Computed values

Formula & Space group & Case & Method & Remark & Formation energy [eV] & expt. \\
\hline
gray tin (tin) & - & neutral Sn vacancy, relative to the pure elements, supercell of 32 atoms & vdW-DF2 & - & 1.4 & Sn (I41/amd): vacancy formation energy 11.8 kcal/mol \\
Ge3Si3N8 & Pm & neutral Ge vacancy (site 1 of 3), 28-atom cell, from the pure elements & PBEsol & - & 9.4 & - \\
GeSi15 & Cm & neutral vacancy on the Si sublattice (site 7 of 15), in the silicon-rich limit, using a cell of 48 atoms & PW91 & doubtful: it includes the strain energy of another functional's geometry & 2.6 & - \\
NiCoTiSi6 & P3m1 & neutral vacancy on the Ti sublattice, relative to the pure elements, supercell of 36 atoms & AM05 & doubtful: it includes the strain energy of another functional's geometry & 3.2 & - \\
Hf3SSe4Te & P3m1 & neutral Se vacancy (site 2 of 4), 36-atom cell, from the pure elements & PET-OMAD-S (machine-learned potential) & doubtful: it includes the strain energy of another functional's geometry & 3.5 & - \\
beta-Ge3N4 & P63/m & neutral H interstitial, 28-atom cell, N-rich & r2SCAN & doubtful: it includes the strain energy of another functional's geometry & 1.8 & - \\
Ge2N2O & Cmc21 & neutral Li interstitial, 30-atom cell, from the pure elements & vdW-DF-cx & doubtful: it includes the strain energy of another functional's geometry & -1.1 & - \\
Ge2STe & Cm & neutral vacancy on the S sublattice, relative to the pure elements, supercell of 36 atoms & vdW-DF-cx & doubtful: it includes the strain energy of another functional's geometry & 2.4 & - \\
beta-Zr2N2S & - & neutral vacancy on the S sublattice, relative to the pure elements, supercell of 40 atoms & PBEsol & - & 3.7 & - \\
AlGaO3 & R32 & neutral vacancy on the O sublattice (site 1 of 2), relative to the pure elements, supercell of 40 atoms & MACE-MPA-0 (machine-learned potential) & - & 6.7 & - \\
yttrium monoselenide & I4/mmm & neutral vacancy on the Y sublattice, (001) biaxial strain ε = -2%, 32-atom cell, Y-rich limit & PET-MAD-S 1.6 (machine-learned potential) & - & 0.4 & - \\
AgCd2AlTe4 & Pmm2 & neutral Al interstitial, 32-atom cell, from the pure elements & r2SCAN+rVV10 & doubtful: it includes the strain energy of another functional's geometry & 1.8 & - \\
ZrSnSe4 & P-3m1 & neutral Se vacancy (next to 3 Sn), 24-atom cell, from the pure elements & PBE+D3(BJ) & - & 1.4 & - \\
NbIr2BiS8 & - & neutral vacancy on the Ir sublattice (site 2 of 2) in a sheet, relative to the pure elements, supercell of 36 atoms & PET-OMat-S (machine-learned potential) & - & 3.5 & - \\
Ti2HfN3 & P-3m1 & neutral vacancy on the N sublattice (next to 6 Ti), relative to the pure elements, supercell of 24 atoms & PET-OMAD-S (machine-learned potential) & - & 2.9 & - \\
Ge5Si3C4 & Pm & neutral C vacancy (site 4 of 4), 24-atom cell, from the pure elements & PET-OMat-S (machine-learned potential) & - & -0.5 & - \\